cubic Y2O3 (space group Ia-3), Sc on Y's site, charge +1, spin 1/2, on the Y site with 6 O at a mean 2.28 Å, about C1 symmetry, nucleus: O with 1 Sc at 2.29 Å and 3 Y at 2.34 to 2.64 Å, with the most spin by r2SCAN on HSE06 geometries (remark: in a test radical the isotropic part was over 25% off the all-electron value) → ¹⁷O isotropic hyperfine coupling constant -72.3 MHz, axial component of the ¹⁷O hyperfine tensor, (A∥ − A_iso)/2 -93.9 MHz
monoclinic HfO₂, Cd atom occupying a Hf lattice site (Cd_Hf), charge -1, spin 1/2, about C1 symmetry, nucleus: O with 2 Hf at 2.08 to 2.13 Å, 1 O at 2.39 Å and 1 Cd at 2.46 Å, with the most spin by PBEsol on HSE06 geometries (remark: this charge is never the stable one) → ¹⁷O isotropic hyperfine coupling constant -22.7 MHz, axial component of the ¹⁷O hyperfine tensor, (A∥ − A_iso)/2 -80.0 MHz, C_Q(¹⁷O) -9.10 MHz, net spin within the atom's Voronoi cell 0.524 electrons